As3Fe2Ti4 [Amm2, No. 38] by GGA-PBEsol → polycrystalline longitudinal sound velocity 6.179 km s⁻¹, transverse elastic wave velocity in the polycrystal 3.258 km s⁻¹, Debye temperature derived from elastic moduli 450.5 K
La5P4S(100) surface [I4/mmm, No. 139], 8.4 Å film by HSE06 hybrid DFT (remark: doubtful: it includes the strain energy of another functional's geometry) → surface energy σ 1.2 J/m2
CaGePt [P31m, No. 157], point defect Si(Ge), 1 in 9 by HSE06 hybrid DFT → density of states within about 0.4 eV of the Fermi energy 0.340 states/eV per atom
AgGaZn2 [R3m, No. 160], point defect In(Zn) (site 1 of 2), 25% In by HISS (remark: doubtful: the k-mesh, or the interpolation on it, may be too coarse) → density of states within about 0.4 eV of the Fermi energy 0.288 states/eV per atom